vdW-DF3-opt2 gives YOCl (space group R-3m) a density of 4.08 g/cm³ and an energy above competing phases of -110 meV/atom. r2SCAN+rVV10 gives CaTe$_3$ (space group P2, monoclinic) (treated as non-magnetic) a density of 5.30 g/cm³ and a cohesive energy of 3.34 eV/atom. r2SCAN+rVV10 gives YNiCu4 (space group P-6m2) a density of 7.93 g/cm³, an energy above competing phases of -6 meV/atom, a cohesive energy of 4.51 eV/atom and a states at Fermi level of 0.52 per eV per atom. DFT (r2SCAN) predicts that CsO$_2$Sb (space group P$\bar{4}$, tetragonal) has a density of 4.62 g/cm³, an energy above competing phases of 34 meV/atom and a cohesive energy of 3.83 eV/atom.